Computed values

The (11-20) face of GaMnMoC in #164 (film 4.4 angstroms in thickness) was studied in HSE12, where its density of electronic states g(E) within roughly 0.2 eV on either side of the Fermi level equals 0.195 states/eV per atom, its spin polarization near the Fermi level equals 48.33 % and its highest spin moment of any atom equals 3.726 Bohr magnetons.